Simulation summary

C diffusion along the Σ5 (001) twist grain boundary in bcc Mo; PBEsol (remark: the same calculation in r2SCAN missed its lab check); diffusion activation energy along [310], including any defect formation: 1.92 eV; diffusion activation energy along [-130], including any defect formation: 1.92 eV; change in diffusion activation energy from bulk to boundary (direction of lowest activation energy): 0.59 eV; segregation-corrected activation energy difference, Q_gb + E_seg − Q_bulk (easiest direction): -2.30 eV
Cu diffusion along the Σ3 (111)[1-10] symmetric tilt grain boundary in fcc Ir; r2SCAN (remark: this method missed its lab check); diffusion activation energy along [1-10], including any defect formation: 3.45 eV; diffusion activation energy along [11-2], including any defect formation: 3.45 eV; change in diffusion activation energy from bulk to boundary (direction of lowest activation energy): -0.57 eV; segregation-corrected activation energy difference, Q_gb + E_seg − Q_bulk (easiest direction): -0.79 eV
In diffusion in the Cu bulk; PBEsol (remark: the same calculation in r2SCAN missed its lab check); Q = E_f + E_m (E_f = 0 if no defect must form): 1.80 eV
Si diffusion along the (11-21)[1-100] symmetric tilt grain boundary in hcp Ru; PBEsol (remark: the same calculation in r2SCAN missed its lab check); diffusion activation energy along [1-100], including any defect formation: 3.27 eV; diffusion activation energy along [11-2-6], including any defect formation: 3.37 eV; change in diffusion activation energy from bulk to boundary (direction of lowest activation energy): -1.35 eV; segregation-corrected activation energy difference, Q_gb + E_seg − Q_bulk (easiest direction): -2.12 eV
Ge diffusion in the fcc Rh matrix, away from grain boundaries; r2SCAN (remark: this method missed its lab check); Q = E_f + E_m (E_f = 0 if no defect must form): 3.08 eV